{"compound": "Sb2Te3", "system": "sheet", "method": "PBE+D4", "conduction band minimum below the vacuum level [eV]": 4.3}
{"compound": "trigonal MgHg2S2Se (11-20) surface", "space_group": "P3m1", "system": "6.4 Å film", "method": "HSE06@PBE", "conduction band minimum below the vacuum level [eV]": 4.2}
{"compound": "orthorhombic InGa2As3 (100) surface", "space_group": "Imm2", "system": "4.1 Å film", "method": "HSE06@PBE", "conduction band minimum below the vacuum level [eV]": 3.4}
{"compound": "rhombohedral ZnSiAsBi (11-20) surface", "space_group": "R3m", "system": "4.2 Å film", "method": "vdW-DF-C09", "conduction band minimum below the vacuum level [eV]": 4.1}
{"compound": "monoclinic Ge4SSeTe2", "space_group": "Pm", "system": "2D sheet, 1 layer", "method": "rev-vdW-DF2", "remark": "doubtful", "conduction band minimum below the vacuum level [eV]": 3.9}
{"compound": "rhombohedral Ga2TeSe", "space_group": "R3m", "system": "2D sheet, 2 layers", "method": "HSE06@PBE", "remark": "doubtful", "conduction band minimum below the vacuum level [eV]": 3.6}
{"compound": "zinc-blende AlAs", "space_group": "F-43m", "system": "(110) surface, 22.3 Å film", "method": "PBE+D3(BJ)", "conduction band minimum below the vacuum level [eV]": 4.4, "experimental value": "AlAs (zincblende, F-43m): electron affinity = 3.5 eV (298 K)"}
{"compound": "tetragonal Sr2HfZrO6 (100) surface", "space_group": "I4/m", "system": "8.6 Å film", "method": "PBEsol", "conduction band minimum below the vacuum level [eV]": 2.2}
{"compound": "tetragonal Ga2AlAs2Sb (100) surface", "space_group": "I-4m2", "system": "4.2 Å film", "method": "HSE06@PBE", "conduction band minimum below the vacuum level [eV]": 3.7}
{"compound": "hexagonal boron nitride", "space_group": "P-6m2", "system": "2D sheet, 1 layer", "method": "r2SCAN", "conduction band minimum below the vacuum level [eV]": 0.8, "experimental value": "BN (cubic, F-43m): electron affinity = -0.3 eV"}
{"compound": "sylvite (potassium chloride)", "system": "(001) facet, 6.2 Å film", "method": "r2SCAN", "conduction band minimum below the vacuum level [eV]": 0.8, "experimental value": "KCl (Fm-3m): electron affinity = 0.38 eV (single crystal, additively coloured crystal with K colloids, 300-450 C, assuming metal work function 2.2 eV, electronic conductivity temperature dependence)"}
{"compound": "LiInO2", "space_group": "R-3m", "system": "(11-20) surface, 4.8 Å film", "method": "r2SCAN", "conduction band minimum below the vacuum level [eV]": 3.7}
{"compound": "Al2PAs", "space_group": "R3m", "system": "(11-20) surface, 13.8 Å film", "method": "revTPSS", "conduction band minimum below the vacuum level [eV]": 4.7}
{"compound": "magnesium metasilicate", "system": "(001)-cut slab, about 7 Å thick", "method": "PBE", "conduction band minimum below the vacuum level [eV]": 3.4}
{"compound": "CsCNS", "system": "(100)-cut slab, about 8 Å thick, with Te for the outermost S", "method": "RPBE+D3", "conduction band minimum below the vacuum level [eV]": 1.6}
{"compound": "chalcopyrite cadmium germanium phosphide (110) surface", "space_group": "I-42d", "system": "8.1 Å film", "method": "WC", "conduction band minimum below the vacuum level [eV]": 4.4, "experimental value": "CdGeP2 (chalcopyrite, I-42d): electron affinity = 3.98 eV"}
{"compound": "Na3YCl6", "space_group": "R-3", "system": "(11-20) surface, 14.1 Å film", "method": "HSE06@PBE", "conduction band minimum below the vacuum level [eV]": 2.0}
{"compound": "orthorhombic NaSi2N3 (110) surface", "space_group": "Cmc2_1", "system": "9.5 Å film", "method": "HSE06@PBE", "conduction band minimum below the vacuum level [eV]": 1.1}
{"compound": "tetragonal SrCaPCl (110) surface", "space_group": "P4/mmm", "system": "12.1 Å film", "method": "revPBE+D3(BJ)", "conduction band minimum below the vacuum level [eV]": 2.2}
{"compound": "rhombohedral thallium(I) oxide", "space_group": "R-3m", "system": "2D sheet, 1 layer", "method": "r2SCAN+D3(BJ)", "conduction band minimum below the vacuum level [eV]": 3.8}
{"compound": "rhombohedral magnesium tin nitride (11-20) surface", "space_group": "R3m", "system": "5.1 Å film", "method": "LDA", "conduction band minimum below the vacuum level [eV]": 5.0}
{"compound": "tetradymite (Bi2Te2S)", "space_group": "R-3m", "system": "sheet, 2 layers", "method": "r2SCAN", "conduction band minimum below the vacuum level [eV]": 4.5}
{"compound": "rhombohedral InAlPAs (11-20) surface", "space_group": "R3m", "system": "8.1 Å film", "method": "PBE+D3(BJ)", "conduction band minimum below the vacuum level [eV]": 4.0}
{"compound": "zinc-blende SiGe (110) surface", "system": "7.9 Å film, hydrogen-capped", "method": "PW91", "conduction band minimum below the vacuum level [eV]": 3.2}
{"compound": "strontianite (strontium carbonate)", "space_group": "Pnma", "system": "(001) facet, 12.8 Å film", "method": "PBE", "remark": "doubtful", "conduction band minimum below the vacuum level [eV]": 1.0}
{"compound": "monoclinic SnSSe", "space_group": "Cm", "system": "2D sheet, 1 layer", "method": "HSE06@PBE", "remark": "doubtful", "conduction band minimum below the vacuum level [eV]": 4.9}
{"compound": "bulk Janus 3R-MoSSe", "system": "2D sheet, 3 layers", "method": "optB86b-vdW", "remark": "doubtful", "conduction band minimum below the vacuum level [eV]": 3.8}
{"compound": "Al5PAs3Sb", "space_group": "R3m", "system": "(11-20) surface, 4.0 Å film", "method": "LDA", "conduction band minimum below the vacuum level [eV]": 4.0}
{"compound": "wurtzite GaSb", "space_group": "P63mc", "system": "(11-20) surface, 10.8 Å film", "method": "PBEsol+D3", "conduction band minimum below the vacuum level [eV]": 3.7, "experimental value": "GaSb (zincblende, F-43m): electron affinity = 4.03 eV (300 K)"}
{"compound": "trigonal MoSeTe", "space_group": "P-3m1", "system": "2D sheet, 1 layer", "method": "RPBE", "remark": "doubtful", "conduction band minimum below the vacuum level [eV]": 3.3}
{"compound": "tetragonal scheelite bismuth vanadate (001) surface", "space_group": "I4_1/a", "system": "8.7 Å film", "method": "SCAN", "conduction band minimum below the vacuum level [eV]": 5.3}
{"compound": "β-NaFeO2-type magnesium silicon nitride (010) surface", "system": "6.5 Å film", "method": "PBEsol", "conduction band minimum below the vacuum level [eV]": 2.8}